Simulation summary

Compound  Case  Method  Remark  Result
clean (0001) facet of α-phase Al₂O₃  reaction Hf(NEtMe)4 → Hf(NEtMe)3* + NEtMe* (dissociative adsorption), cell cross-section 1.37 nm² parallel to the surface  HSE06-D3(BJ)//r2SCAN+rVV10  not checked against measurements  adsorption energy before reaction, E(adsorbed) − E(separated) -6.63 eV; energy of reaction, from isolated reactants to product -6.09 eV; reaction energy for the lowest-energy site found, from separated reactants to product -6.70 eV
H-terminated Al₀.₂₅Ga₀.₇₅N(000-1)  reaction Mg(C5H5)2(g) + H* → MgC5H5* + C5H6(g) (exchange with a surface group; the molecule's C atom bonds to the surface group's H atom, and the rest of the molecule stays on the surface) at a surface N atom, three out of four top-layer atoms carry H, 1.04 nm² simulation cell  ωB97M-V//r2SCAN+rVV10  not checked against measurements; one random arrangement of the alloy  adsorption energy before reaction, E(adsorbed) − E(separated) -0.91 eV; ΔE_rxn from the separated reactants to the separated products -0.10 eV; reaction energy from separated reactants to adsorbed products, before desorption 0.18 eV
Si(001)-(2×1) with spectator H adatoms and a single Ge atom in the closest equivalent top-layer site without a direct bond to the reaction site  reaction Si2H6(g) → SiH3* + SiH3* (dissociative adsorption) at the two atoms of one dimer (bare Si and bare Si), cell cross-section 2.36 nm² parallel to the surface  r2SCAN+rVV10  not checked against measurements  adsorption energy before reaction, E(adsorbed) − E(separated) -0.42 eV; energy of reaction, from isolated reactants to product -2.69 eV
Si(100)-(2×1) with OH-Si-Si-H dimers, all oriented the same way along the row  reaction O-H* + SiH2(NEt2)2 → O-SiH2(NEt2)* + HNEt2 (first ligand exchange), cell cross-section 1.18 nm² parallel to the surface  rev-vdW-DF2//r2SCAN+rVV10  not checked against measurements  adsorption energy before reaction, E(adsorbed) − E(separated) -0.81 eV; ΔE_rxn from the separated reactants to the separated products -0.82 eV; reaction energy from separated reactants to separated products, best site found -1.03 eV; reaction energy from separated reactants to adsorbed products, before desorption -1.28 eV; desorption energy of the gaseous product 0.46 eV